Simulation summary

* 2H-MoTe₂ (P63/mmc) with a substitutional Br_Te density of 2.6×10²⁰ cm⁻³ (1% of the Te sublattice), layered bulk, q = 0 dopants in a periodic supercell, cell fixed at the host r2SCAN+rVV10 lattice, dopant site m, spin-orbit coupling not included: LAK on r²SCAN+rVV10 geometries (remark: not checked against measurements; another form is close in energy, and other methods may prefer it) Ec(K) − E_CBM in the undoped host 0.171 eV, doping-induced change in the K conduction-valley energy relative to the CBM -0.017 eV, E_VBM − Ev(K) in the undoped host 0.025 eV, change upon doping in how far the K valence valley lies below the VBM -0.004 eV